Calculated properties

* otherwise clean Ge(001)-2×1, strained by −3.0% in its plane, reaction SiH2* → SiH* + H* (decomposition of an adsorbed fragment; the group's H moves to a surface Ge atom that is two bonds from its site) bridging the two atoms of one dimer (Ge and Ge), 2.41 nm² cell: HSE06-D3(BJ)//r2SCAN+rVV10 (remark: not checked against measurements; the surface rearranged as it relaxed) energy of the products relative to the reactants 0.51 eV
* dissociation of adsorbed AlH(CH3) into Al(CH3)* and H* on Al-terminated RuAl(100): optB88-vdW//rev-vdW-DF2 (remark: this method puts whole depositions too far uphill) reaction energy at infinite separation of the adsorbed species 0.69 eV
* reaction Ta(N(CH3)2)4N* + H* → Ta(N(CH3)2)3N* + HN(CH3)2* on N-terminated ε-TaN(10-11): rev-vdW-DF2 (remark: this method puts whole depositions too far uphill) reaction energy at infinite separation of the adsorbed species -0.92 eV
* the reaction COOH* → CO2* + H* on Ni/Si-terminated NiSi(111): rev-vdW-DF2 (remark: not checked against measurements) reaction energy at infinite separation of the adsorbed species -0.55 eV